Computed values

r2SCAN meta-GGA run on Na2SrSe2 (space group No. 164), biaxially strained by +2% in the (11-20) plane finished: volume = 28.4 Å³ per atom
HSE06 hybrid DFT run on TlIBr6 (space group No. 2) (remark: doubtful: it includes the strain energy of another functional's geometry) finished: energy of formation = -0.33 eV per atom
MACE-MPA-0 (machine-learned potential) run on Ca4ZnO5 (space group I4) (remark: without LO-TO splitting) finished: top optical phonon = 426 cm⁻¹
PET-OMat-S (machine-learned potential) run on KYNiCl6 (space group No. 149) finished: energy of formation = -1.86 eV per atom
r2SCAN+rVV10 run on Pt8Li (space group No. 139) finished: density of states within about 0.2 eV of the Fermi level = 0.879 states/eV per atom
r2SCAN meta-GGA run on Ga2SiSe (space group No. 39) finished: volume = 23.2 Å³ per atom
rVV10 run on Pd2Se3 (space group No. 166) finished: bulk modulus = 72 GPa
HSE06+BSE run on CH4N2Se (space group P21/c), on the lattice of CH4N2S finished: binding energy of the lowest direct exciton = 1.698 eV, refractive index at 589 nm with excitons = 1.902